Computed values

Calculations on Cl migration by the interstitial mechanism in Ni2Si (space group Pnma) (in the fastest direction, along [010]) with r²SCAN + harmonic transition-state theory (remark: not checked against measurements; the small cell strains the interstitial, raising its energy; the small cell strains the saddle, raising its energy; an unconverged hop may be higher; most of the impurity would be trapped at vacancies, so a measured diffusivity would be lower) yield a log10 of the diffusion coefficient in m²/s at 100 °C of -14.8, a log10 of the diffusion coefficient in m²/s at 400 °C of -11.0, a log10 of the diffusion coefficient in m²/s at 800 °C of -9.3, a diffusion Ea (local Arrhenius slope, 400 °C) of 0.63 eV and a log10 of the diffusion pre-exponential factor D0 (m²/s) at 400 °C of -6.3.
With r²SCAN+rVV10 + harmonic transition-state theory on rescaled r²SCAN geometries and vibrations, we obtain for Ar migration by the interstitial mechanism in TiC (space group Fm-3m) (at rest Ar takes a site of C and pushes that atom out) (remark: not checked against measurements; the lowest interstitial has a host atom off its site, which may take a high barrier to reach; the small cell strains the saddle, raising its energy; a lower path may have been missed; most of the impurity would be trapped at vacancies, so a measured diffusivity would be lower) a log10 of the diffusion coefficient in m²/s at 100 °C of -83.1, a log10 of the diffusion coefficient in m²/s at 400 °C of -48.9, a log10 of the diffusion coefficient in m²/s at 800 °C of -33.1, a diffusion Ea (local Arrhenius slope, 400 °C) of 5.67 eV and a log10 of the diffusion pre-exponential factor D0 (m²/s) at 400 °C of -6.5.
With r²SCAN+rVV10 + harmonic transition-state theory on rescaled r²SCAN geometries and vibrations, we obtain for P diffusing interstitially in Ta2N (tantalum nitride) (space group #162) (direction of highest diffusivity, parallel to the (001) plane, at equilibrium P replaces one N and pushes it off its site) (remark: not checked against measurements; the lowest interstitial has a host atom off its site, which may take a high barrier to reach; in the undisturbed crystal it would dissolve less, bind to vacancies more strongly and perhaps move faster; one saddle of the network is mostly a move of host atoms, with an assumed prefactor; reaching this path from the most stable site may cost more) a log10 of the diffusion coefficient in m²/s at 100 °C of -41.9, a log10 of the diffusion coefficient in m²/s at 400 °C of -26.2, a log10 of the diffusion coefficient in m²/s at 800 °C of -18.9, a diffusion Ea (local Arrhenius slope, 400 °C) of 2.60 eV and a log10 of the diffusion pre-exponential factor D0 (m²/s) at 400 °C of -6.7.
Calculations on P migration by the interstitial mechanism in WC (space group P-6m2) (at rest P takes a site of C and pushes that atom out, in the slowest direction, along [001]) with PBEsol + harmonic transition-state theory on rescaled r²SCAN geometries and vibrations (remark: not checked against measurements; the small cell strains the interstitial, raising its energy; the small cell strains the saddle, raising its energy; the barrier within one plane is at rougher settings; one saddle of the network is mostly a move of host atoms, with an assumed prefactor; one hop wasn't confirmed by a DFT saddle, so a barrier may be higher; most of the impurity would be trapped at vacancies, so a measured diffusivity would be lower) yield a log10 of the diffusion coefficient in m²/s at 100 °C of -69.7, a log10 of the diffusion coefficient in m²/s at 400 °C of -41.6, a log10 of the diffusion coefficient in m²/s at 800 °C of -28.6, a diffusion Ea (local Arrhenius slope, 400 °C) of 4.66 eV and a log10 of the diffusion pre-exponential factor D0 (m²/s) at 400 °C of -6.8.
Calculations on C migration by the interstitial mechanism in TiAlN2 (space group I41/amd) (at rest C takes a site of N and pushes that atom out, in the slowest direction, along [001]) with RPBE + harmonic transition-state theory on rescaled r²SCAN geometries and vibrations (remark: not checked against measurements; most of the impurity would be trapped at vacancies, so a measured diffusivity would be lower) yield a log10 of the diffusion coefficient in m²/s at 100 °C of -36.6, a log10 of the diffusion coefficient in m²/s at 400 °C of -22.9, a log10 of the diffusion coefficient in m²/s at 800 °C of -16.5, a diffusion Ea (local Arrhenius slope, 400 °C) of 2.27 eV and a log10 of the diffusion pre-exponential factor D0 (m²/s) at 400 °C of -5.9.
With RPBE + harmonic transition-state theory on rescaled r²SCAN geometries and vibrations, we obtain for an additional B atom in a-Ti60Ni40 (ensemble average over cells, tunneling effects ignored) (remark: not checked against measurements; a site's energy may be too low, if the glass itself settled; a most stable site has a host atom moved to another place, and a lower one may have been missed; the chain of hops may not join up in DFT; a learned potential made the glass; may be off by several orders of magnitude) a log10 of the diffusion coefficient in m²/s at 25 °C of -33.4, a log10 of the diffusion coefficient in m²/s at 100 °C of -28.0 and a log10 of the diffusion coefficient in m²/s at 400 °C of -18.4.
With r²SCAN + harmonic transition-state theory, we obtain for B diffusing interstitially in V2N (vanadium nitride) (space group #162) (direction of minimum diffusion coefficient: [001]) (remark: not checked against measurements; the lowest interstitial has a host atom off its site, which may take a high barrier to reach; in the undisturbed crystal it would dissolve less, bind to vacancies more strongly and perhaps move faster; one saddle of the network is mostly a move of host atoms, with an assumed prefactor) a log10 of the diffusion coefficient in m²/s at 100 °C of -42.4, a log10 of the diffusion coefficient in m²/s at 400 °C of -26.3, a log10 of the diffusion coefficient in m²/s at 800 °C of -18.8, a diffusion Ea (local Arrhenius slope, 400 °C) of 2.68 eV and a log10 of the diffusion pre-exponential factor D0 (m²/s) at 400 °C of -6.2.
With RPBE + harmonic transition-state theory on rescaled r²SCAN geometries and vibrations, we obtain for S diffusing interstitially in TiAl3 intermetallic (space group #139) (direction of minimum diffusion coefficient: [001]) (remark: not checked against measurements; one saddle of the network is mostly a move of host atoms, with an assumed prefactor; most of the impurity would be trapped at vacancies, so a measured diffusivity would be lower) a log10 of the diffusion coefficient in m²/s at 100 °C of -18.5, a log10 of the diffusion coefficient in m²/s at 400 °C of -12.3, a log10 of the diffusion coefficient in m²/s at 800 °C of -9.4, a diffusion Ea (local Arrhenius slope, 400 °C) of 1.03 eV and a log10 of the diffusion pre-exponential factor D0 (m²/s) at 400 °C of -4.5.
With r²SCAN + harmonic transition-state theory, we obtain for an extra Cl atom in amorphous Ti42C17N41 (mean over cells, no tunneling) (remark: not checked against measurements; the glass itself settled at a saddle, which makes this unsure; mostly host atoms move at a saddle, so the prefactor is poor; a site's energy may be too low, if the glass itself settled; a most stable site has a host atom moved to another place, and a lower one may have been missed; an unconverged hop may be higher; leaves out a cell with no converged saddle; for H in metallic glasses such barriers are mostly above the measured ones; a learned potential made the glass; may be off by several orders of magnitude) a log10 of the diffusion coefficient in m²/s at 25 °C of -85.5, a log10 of the diffusion coefficient in m²/s at 100 °C of -69.8 and a log10 of the diffusion coefficient in m²/s at 400 °C of -41.9.
Calculations on O diffusing interstitially in ZrB2 (zirconium boride) (space group #191) (along the fastest diffusion direction, in the (001) plane) with RPBE + harmonic transition-state theory on rescaled r²SCAN geometries and vibrations (remark: not checked against measurements) yield a log10 of the diffusion coefficient in m²/s at 100 °C of -20.4, a log10 of the diffusion coefficient in m²/s at 400 °C of -14.4, a log10 of the diffusion coefficient in m²/s at 800 °C of -11.5, a diffusion Ea (local Arrhenius slope, 400 °C) of 0.99 eV and a log10 of the diffusion pre-exponential factor D0 (m²/s) at 400 °C of -7.0.
With r²SCAN + harmonic transition-state theory, we obtain for an extra H atom in amorphous W36Si14N50 (mean over cells, no tunneling) (remark: not checked against measurements; a site's energy may be too low, if the glass itself settled; for H in metallic glasses such barriers are mostly above the measured ones; a learned potential made the glass; may be off by several orders of magnitude) a log10 of the diffusion coefficient in m²/s at 25 °C of -35.0, a log10 of the diffusion coefficient in m²/s at 100 °C of -29.2 and a log10 of the diffusion coefficient in m²/s at 400 °C of -18.9.
With r²SCAN+rVV10 + harmonic transition-state theory on rescaled r²SCAN geometries and vibrations, we obtain for F migration by the interstitial mechanism in Ta2C (space group P-3m1) (in the slowest direction, along [001]) (remark: not checked against measurements; one saddle of the network is mostly a move of host atoms, with an assumed prefactor) a log10 of the diffusion coefficient in m²/s at 100 °C of -76.9, a log10 of the diffusion coefficient in m²/s at 400 °C of -44.9, a log10 of the diffusion coefficient in m²/s at 800 °C of -30.1, a diffusion Ea (local Arrhenius slope, 400 °C) of 5.32 eV and a log10 of the diffusion pre-exponential factor D0 (m²/s) at 400 °C of -5.1.